Calculated properties

crystal	symmetry	case	method	remark	result
(011)-oriented WMnMg2O6 surface	P-1	on: cation	r2SCAN	with the H2O split	adsorption energy of H2O on a metal or metalloid ion -1.77 eV; adsorption energy of CO on a metal or metalloid ion less that of H2O 1.21 eV
Pd4B	C2/c	(021) surface	r2SCAN	-	work function 4.73 eV
Mg2VO4	I41/amd	-	r2SCAN+U	-	shear modulus 54 GPa; Young's modulus 146 GPa
(311)-oriented Pt5B2 surface	C2/c	-	r2SCAN+rVV10	perhaps lowered by a distortion	surface energy 1.86 J/m²